First-principles data

When Sn8PdPt (C222, no. 21) (-1% uniaxial strain along [100]) is calculated with DFT-PBE, the calculated energy band gap is 0.0 eV. We ran DFT-PBE on InGa2BN4 (Pm) and found that its calculated energy band gap is 1.2 eV.